Formula & Space group & Case & Functional & Result \\
\hline
TiNb₂S₆ & P6₃/mcm & (0001) facet, slab: large & RPBE & ΔE_COOH* (RPBE) 0.09 eV \\
Bi₃Sb₂S₂ & R-3m & (0001) facet & RPBE & ΔE_COOH* (RPBE) 0.06 eV \\
Ni₈AuSn₄Te₈ & P6₃/mmc & (0001) facet & RPBE & ΔE_COOH* (RPBE) -0.48 eV; ΔE_HCOO* (RPBE) -0.27 eV; RPBE adsorption energy difference (COOH minus HCOO) -0.21 eV \\
Ta₂ReAu & P4/nmm & (001) facet, slab: large & RPBE & ΔE_COOH* (RPBE) -0.05 eV; ΔE_HCOO* (RPBE) -0.47 eV; RPBE adsorption energy difference (COOH minus HCOO) 0.42 eV \\